r2SCAN+rVV10 with HSE06 band edges run on TiSi2 (010) (Fddd)/cubic AlSb (110) Schottky contact (remark: this method failed a lab check: a barrier's change between two metals on one substrate) finished: electron barrier = 0.957 eV, hole barrier = 0.598 eV
r2SCAN+rVV10 run on orthorhombic RbO (011) deposited on chalcopyrite CuAlTe2 (110), fit 2 finished: work of separation = 0.272 J/m², shortest distance across = 3.43 Å, interface dipole = -2.32 eV
r2SCAN+rVV10 run on tetragonal BiOF (001) deposited on orthorhombic Ta3N5 (110) finished: work of separation = 0.936 J/m², shortest distance across = 2.13 Å, interface dipole = -1.00 eV
r²SCAN run on Rh2Si/InAlP2 (110) metal-semiconductor junction finished: interface energy = 0.488 J/m²
r2SCAN+rVV10 run on Mo0.25W0.75Se2 on WTe2 finished: binding energy = 17.4 meV/Å², spacing = 3.72 Å, interface dipole = 0.0318 eV
r2SCAN+rVV10 with HSE06 band edges run on CoSi2 (111)/ML α-In2Se3 (tetrahedral In down) contact (remark: this method failed a lab check: a barrier's change between two contacts, against spectra) finished: electron barrier = 0.661 eV, hole barrier = 0.877 eV
r2SCAN+rVV10 run on Fm-3m Pt(111) on Pm-3n V3Ge(100), fit 2 finished: work of separation = 5.18 J/m², shortest distance across = 2.38 Å, contact potential = 2.10 eV
r2SCAN+rVV10 with HSE06 band edges run on hexagonal AlN (10-10)/tetragonal Sr4As2O (001) interface finished: valence offset (film less substrate) = -1.37 eV, conduction offset (film less substrate) = 2.53 eV
r2SCAN+rVV10 run on Cmcm ZrSi(001) on I-43d Sc4C3(110), fit 2 finished: shortest distance across = 1.81 Å, interface dipole = 0.630 eV
r2SCAN+rVV10 with HSE06 band edges run on hexagonal SrIn2P2 (0001)/hexagonal CdS (0001)B interface, fit 3 finished: valence offset (film less substrate) = 1.21 eV, conduction offset (film less substrate) = 0.0256 eV
r2SCAN+rVV10 run on Ag (111)/ZrO2 (−111) (baddeleyite structure) stack (remark: this method failed a lab check: a work of adhesion's change between two substrates) finished: work of separation = 0.720 J/m², work of adhesion (at most twice the metal's surface energy) = 0.721 J/m², contact angle = 115 degrees; vs measured: Ag on ZrO2: work of adhesion = 0.43 J/m² (liquid metal)
r2SCAN+rVV10 with HSE06 band edges run on bilayer with PtTe2 on top of HfSe2 (remark: unreliable, as it has next to no gap; this method failed a lab check: barrier for holes) finished: hole barrier from the lower sheet into the upper = -1.19 eV